{"formula": "gas-phase reaction Ta(CH3)3Cl2 → Ta(CH3)3Cl + Cl", "xc": "a collision-limit estimate on PBE0-D3(BJ) with Lindemann falloff", "remark": "not checked against measurements", "log10 of an upper bound on the rate constant in s⁻¹ (300 °C, in 100 Pa of N2)": -20.0}
{"formula": "HI(g) + e⁻ → I⁻(g) + H(g)", "xc": "r2SCAN-D4//ωB97X-D3(BJ)", "remark": "not checked against measurements", "thermochemical threshold energy at 0 K [eV]": -0.03}
{"formula": "clean Ge(001)-(2×1) surface", "case": "reaction SiH4(g) → SiH3* + H* (dissociative adsorption; SiH3 goes to the P atom and H to the Ge atom) at the two atoms of one dimer (bare Ge and bare P), in-plane supercell area 2.56 nm²", "xc": "r2SCAN+rVV10", "remark": "not checked against measurements", "adsorption energy before reaction (negative if bound) [eV]": -0.40, "reaction energy (from the separated reactants to the product) [eV]": -1.32}
{"formula": "reaction MoF* → Mo* + F* on Mo(110) precovered with 10.7 F per nm²", "case": "slab cell with a surface area of 1.12 nm²", "xc": "harmonic transition-state theory on optB88-vdW//rev-vdW-DF2", "remark": "the same calculation in rev-vdW-DF2 missed its lab check on clean surfaces' barriers; the layer rearranges into a higher form than its reference, and a lower one may exist; the layer has a lower arrangement that the search missed; the saddle has no imaginary mode on a rigid slab", "log10 of the forward rate constant in s⁻¹ (200 °C)": 7.3, "log10 of the forward rate constant in s⁻¹ (300 °C)": 8.1, "log10 of the forward rate constant in s⁻¹ (400 °C)": 8.7, "log10 of the backward rate constant in s⁻¹ (300 °C, per site at unit coverages)": 10.0}
{"formula": "the reaction CH3CCHC(CH2)O* → CH3CCHCCH2* + O* on Co/Si-terminated CoSi(100)", "xc": "harmonic transition-state theory on rev-vdW-DF2", "remark": "this method missed its lab check on barriers", "log10 of the forward rate constant in s⁻¹ (200 °C)": 3.6, "log10 of the forward rate constant in s⁻¹ (300 °C)": 5.2, "log10 of the forward rate constant in s⁻¹ (400 °C)": 6.3, "log10 of the backward rate constant in s⁻¹ (300 °C, per site at unit coverages)": 1.0}
{"formula": "reaction AlCpI2* → AlCpI* + I* on Al/Co-terminated CoAl(110)", "xc": "RPBE//rev-vdW-DF2", "remark": "close to its periodic image, so may depend on the cell's size; the barrier may be far too high, as the path may not begin at the reactant's lowest pose; no saddle was found on the path", "energy of the proposed path's top relative to the gas-phase reactant [eV]": -1.27}
{"formula": "loss of one F atom from adsorbed Ti(NH3)F to the N/Ti-terminated TiN(100) surface, leaving Ti(NH3)* and F*", "xc": "RPBE//rev-vdW-DF2", "remark": "the top lies below the separated reactants or products", "activation barrier from the adsorbed reactant [eV]": 0.71}
{"formula": "m-ZrO2(-111) hydroxylated with 4.5 bridging OH nm⁻²", "case": "reaction O-H* + Ru(chd)(CO)3 → O-Ru(CO)3(chd·H)* (Ru(chd)(CO)3 = tricarbonyl(1,3-cyclohexadiene)ruthenium), in-plane cell area 1.33 nm²", "xc": "HSE06-D3(BJ)//r2SCAN+rVV10", "remark": "r2SCAN+rVV10 missed its lab check on barriers; a lower path may exist", "activation barrier (from the adsorbed state) [eV]": 2.21, "transition-state energy (relative to the separated reactants) [eV]": 1.21}
{"formula": "pristine ruthenium (0001) substrate", "case": "O atom (bonded to C, and to Ru of the surface; accepting an H bond from O) of intact adsorbed acetylacetone (enol), adsorbed at an areal density of 0.99/nm²", "xc": "r2SCAN ΔSCF on r2SCAN+rVV10 geometries", "remark": "its lab check passed, but had no case like this", "core-level O 1s binding energy (from the Fermi level, calibrated to one measured line) [eV]": 531.13}
{"formula": "HCN adsorbed on the Co/Si-terminated CoSi2(110) surface", "xc": "rev-vdW-DF2", "shortest bond from adsorbate C to surface Si [Å]": 1.93, "shortest bond from adsorbate C to surface Co [Å]": 2.04, "shortest bond from adsorbate N to surface Si [Å]": 1.74, "shortest bond from adsorbate N to surface Co [Å]": 2.00, "C-H bond length within the adsorbate [Å]": 1.10, "C-N bond length within the adsorbate [Å]": 1.33}
{"formula": "Si(100)-(2×1), with one Cl on each dimer atom", "case": "etch step (*Si)SiCl3 + Cl(g) → *Si• + SiCl4(g) (Cl• breaking the last Si-Si back bond; once the site has reacted with 2 Cl2), 1.18 nm² cell", "xc": "RPBE//r2SCAN+rVV10", "remark": "r2SCAN+rVV10 missed its lab check on barriers; includes the strain of a crowded layer; semilocal DFT tends to lower or remove radicals' barriers; without the halogen atom's spin-orbit coupling", "transition-state energy (relative to the separated reactants) [eV]": 0.33}
{"formula": "an intermediate of the gas-phase oxidative addition Ni(CO)3 + H2 → NiH2(CO)3", "case": "singlet, with both the old and the new bonds", "xc": "ωB97X-D3(BJ) (ωB97X-V for some structures)", "entropy at 298 K and 1 bar relative to the separated reactants [J/(mol K)]": -84.3}
{"formula": "α-cristobalite SiO2(101) with 4.9 single silanols per nm²", "case": "etch step (*O)3Si(OH) + HF(g) → (*O)2SiF(OH) + *OH (HF breaking the Si-O back bond, with a neighbouring group of the surface as the proton's relay), 1.63 nm² cell", "xc": "transition-state theory on RPBE//r2SCAN+rVV10", "remark": "r2SCAN+rVV10 missed its lab check on barriers; a lower path may exist", "log10 of the rate of crossing the barrier in s⁻¹ (from the gas at 1 Torr, per free site, 25 °C)": -32.6, "log10 of the rate of crossing the barrier in s⁻¹ (from the gas at 1 Torr, per free site, 250 °C)": -17.9, "log10 of the rate of crossing the barrier in s⁻¹ (from the gas at 1 Torr, per free site, 600 °C)": -10.0, "log10 of the rate constant of crossing the barrier in s⁻¹ (from the adsorbed state, 25 °C)": -28.4, "log10 of the rate constant of crossing the barrier in s⁻¹ (from the adsorbed state, 250 °C)": -11.0, "log10 of the rate constant of crossing the barrier in s⁻¹ (from the adsorbed state, 600 °C)": -1.9}
{"formula": "gas-phase reaction CdEt → Cd + Et", "xc": "a collision-limit estimate on PBE0-D3(BJ)", "remark": "not checked against measurements", "log10 of an upper bound on the high-pressure rate constant in s⁻¹ (200 °C)": 12.5, "log10 of an upper bound on the high-pressure rate constant in s⁻¹ (300 °C)": 13.0}
{"formula": "Al-substituted Ga0.75Sc0.25N in the rocksalt structure (Al cation-site fraction 33.3%)", "case": "zero pressure, one Ga20Al16Sc12N48 SQS", "xc": "r2SCAN+rVV10", "volume per cation site [Å³]": 19.03}
{"formula": "gaseous Ta(OMe)3", "case": "name: trimethoxotantalum", "xc": "binary-encounter-Bethe (BEB) theory on Hartree-Fock orbitals with an ωB97M-V threshold", "remark": "not checked against measurements; Hartree-Fock's electronic state may differ from DFT's", "electron-impact ionization rate coefficient (Maxwellian electrons, kT = 2 eV) [m³/s]": 2.4e-15, "electron-impact ionization rate coefficient (Maxwellian electrons, kT = 3 eV) [m³/s]": 9.4e-15, "electron-impact ionization rate coefficient (Maxwellian electrons, kT = 5 eV) [m³/s]": 3.6e-14, "electron-impact ionization rate coefficient (Maxwellian electrons, kT = 10 eV) [m³/s]": 1.4e-13}
{"formula": "Ta_Ni in δ-Ni2Si(100) (Ni-terminated, 4.4 Å below the surface)", "case": "lattice constants ordered b < a < c", "xc": "rev-vdW-DF2", "remark": "run without spin, though it may be magnetic", "height of Ta above the clean surface's top atoms [Å]": -4.17, "displacement of Ta from the lattice site [Å]": 0.23, "distance from Ta to the nearest Si [Å]": 2.56, "distance from Ta to the nearest Ni [Å]": 2.57, "Bader charge of Ta [e]": 1.06, "largest displacement of a host atom [Å]": 0.39}
{"formula": "the gas-phase dissociation CuHF → CuF + H", "xc": "ωB97M-V//ωB97X-D3(BJ)", "remark": "not checked against measurements", "bond dissociation energy at 0 K [eV]": 1.89}
{"formula": "β-Si3N4(10-10) with 4.5 NH2 and 4.5 NH per nm²", "case": "etch step (*N)3Si(OH) + H2O(g) → (*N)2Si(OH)2 + *NH (H2O breaking the Si-N back bond), 1.32 nm² cell", "xc": "RPBE//r2SCAN+rVV10", "remark": "not checked against measurements", "adsorption energy before reaction (negative if bound) [eV]": -0.20, "reaction energy (from the separated reactants to the product, at the best site found) [eV]": 0.18}
{"formula": "the gas-phase reaction Co(MeCp)(CO)2 + H2 → CoH(CO)2 + MeCpH", "xc": "r2SCAN-D4//PBE0-D3(BJ)", "remark": "not checked against measurements; a ground state's spin is unsure", "reaction enthalpy at 298 K [kJ/mol]": 257.4}
{"formula": "dissociation of Mo(cyclo[CCHCHCHCHCH])* into Mo* and cyclo[CCHCHCHCHCH]* on the Si-terminated Mo3Si(110) surface", "xc": "rev-vdW-DF2", "remark": "this method missed its lab check; no saddle was found on the path", "energy of the proposed path's top above the adsorbed reactant [eV]": 1.56}
{"formula": "amorphous indium gallium zinc oxide with an atomic ratio of In:Ga:Zn = 1:1:4", "case": "O atom (bonded to 1 In, 1 Ga and 2 Zn; 3.66 Å from the defect) at interstitial H (charge -1; as a hydroxyl; nearest metals Zn at 2.4 Å, Zn at 2.5 Å, Ga at 2.5 Å, Ga at 2.8 Å and In at 3.2 Å)", "xc": "HSE06 on r2SCAN geometries", "remark": "such values missed their lab check; a learned potential made the glass; it may ionize in a larger cell; metals trap two of the electrons, and in HSE06 such forms are almost never as stable as charge +1; includes a lasting rearrangement of the glass; the sign means little, as η is near 1", "quadrupole coupling C_Q of ¹⁷O [MHz]": 2.69}
{"formula": "single Ru atom adsorbed on the Cu(110) surface at a biaxial tensile strain of 1.5%", "xc": "r2SCAN+rVV10", "remark": "this method missed its lab check on metal adatoms; one such structure, met by chance", "adsorption energy from the free atom, once it has entered or rearranged the surface [eV]": -4.676}
{"formula": "polar Pca2₁ ZrO2 containing Sc on 6.25% of cation sites together with compensating O-site vacancies on 1.56% of O sites", "case": "polar-phase (111) in-plane lattice, ε∥ = +3%, this phase in its lowest-energy epitaxial orientation, single quasirandom Zr30Sc2O63 supercell", "xc": "DFT (r2SCAN)", "remark": "not checked against measurements; the polar phase is strongly distorted; the best-oriented polar phase is strongly distorted", "energy relative to the polar Pca21 film [meV per formula unit]": 0.0}
{"formula": "the aqueous equilibrium [Ti(OH)4(H2O)2] + C2H4O3 ⇌ [Ti(C2H3O3)(OH)3(H2O)] + 2 H2O", "case": "ligand, in any protonation state: glycolate", "xc": "PBE0-D3(BJ)/SMD//B3LYP-D4 with 12 explicit outer waters", "remark": "not checked against measurements, and ωB97M-V/SMD's mean absolute error on binding constants is 1.8 log units", "log10 of the equilibrium constant at 25 °C": 12.1}
{"formula": "amorphous Al2O3 with 7.2 OH/nm²", "case": "reaction O-H* + GaMe3 → O-GaMe2* + CH4 (GaMe3 = trimethylgallium), in-plane cell area 1.11 nm²", "xc": "r2SCAN+rVV10", "remark": "one patch of a glass that a learned potential made; the slab has a lower form", "Bader charge of the reacting O atom at the transition state [e]": -1.58, "Bader charge of the reacting H atom at the transition state [e]": 0.46, "Bader charge of the reacting Ga atom at the transition state [e]": 1.48, "Bader charge of the reacting C atom at the transition state [e]": -0.50}
{"formula": "the product complex of the gas-phase protolysis Ir(acac)(CO)2 + H2O2 → Ir(OOH)(CO)2 + Hacac", "case": "singlet; Hacac: acetylacetone (enol), acac: acetylacetonate", "xc": "ωB97M-V//ωB97X-D3(BJ)", "remark": "not checked against measurements", "enthalpy at 298 K relative to the separated reactants [kJ/mol]": 31.6}
{"formula": "HfSiO4", "sg": "I41/amd", "case": "interstitial Cl", "xc": "DD-RSH-CAM", "remark": "this charge state isn't settled", "distance from the Cl atom to its nearest neighbour, O (charge +5) [Å]": 1.43, "distance from the Cl atom to its nearest neighbour, O (charge +4) [Å]": 1.47, "distance from the Cl atom to its nearest neighbour, O (charge +1) [Å]": 1.78, "distance from the Cl atom to its nearest neighbour, O (charge 0) [Å]": 2.10, "distance from the Cl atom to its nearest neighbour, Si (charge -1) [Å]": 2.24}
{"formula": "oxygen vacancy with incorporated nitrogen near the interface between amorphous Al2O3 and the amorphous InGa3Zn2O8 beneath it", "case": "0.4 angstroms inside the Al2O3 (amorphous) from interface 2", "xc": "hybrid DFT (HSE06)", "remark": "one site in one model; includes a wider rearrangement of the stack; an unsure charge correction; this method missed its lab check", "transition level above valence band of amorphous InGa3Zn2O8 (+4/+3) [eV]": 1.82, "transition level above valence band of amorphous InGa3Zn2O8 (+4/+2) [eV]": 1.85}
{"formula": "an interstitial O2 molecule in amorphous In-Ga oxide (In:Ga = 1:5)", "case": "at a site beside a void where it rests at charge 0 as a triplet O2 molecule, with O bonded to no metal, and O bonded to no metal, Fermi level at the conduction band minimum, against O2 gas", "xc": "DFT (r2SCAN)", "remark": "a learned potential made the glass; not checked against measurements, and a related check on crystals missed; without dispersion; one site in one model", "formation energy (charge 0) [eV]": 0.78}
{"formula": "H at the coincidence boundary between Ru (0001) and hexagonal wurtzite AlN (000-1) terminated by N", "case": "0.76 nm² of interface per solute atom, surface cell ratio 4:3, relative rotation 30°, residual AlN strain 0.5% / 0.5%", "xc": "RPBE", "remark": "the same calculation in r2SCAN missed its lab check; an idealized interface, with no sites tried inside the AlN", "Rice-Wang change in the work of separation per solute atom (negative if embrittling) (solute on the Ru fracture surface) [eV]": -0.86}
{"formula": "gaseous GeCl2(thf)", "case": "name: dichloro(tetrahydrofuran)germanium", "xc": "ωB97M-V//ωB97X-D3(BJ)", "change in the cation's energy on relaxing from the neutral's geometry [eV]": -0.73}